PET-MAD, on structures that it relaxed and DFT didn't run on (111) η-carbide Nb₃Cr₃C surface (remark: on the Nb side of (111), next to Nb) finished: activation energy for H₂* dissociation (ML potential energies and geometries) = 0.04 eV, energy of the H₂ dissociation transition state, optimised and evaluated with a machine-learned interatomic potential = -0.27 eV
PET-MAD, on structures that it relaxed and DFT didn't run on VMn3P4 in Pm, (101) surface (remark: on the second side of (101), next to Mn) finished: activation energy for H₂* dissociation (ML potential energies and geometries) = 0.01 eV, energy of the H₂ dissociation transition state, optimised and evaluated with a machine-learned interatomic potential = -0.52 eV